DFT results

When Hg8Zn7BeS16 (space group P1) is calculated with r2SCANh, the magnetization M is 0.00 μB per atom.
We ran r2SCAN on PbSc₂O₂ (space group No. 139) and found that its magnetization M is 0.00 μB per atom.
When La₂NiP (space group No. 63) is calculated with r2SCAN, the magnetization M is 0.00 μB per atom.
When NdGaSb₂ (space group No. 122) is calculated with r2SCAN+rVV10 (remark: 4f moments left out), the magnetization M is 0.00 μB per atom.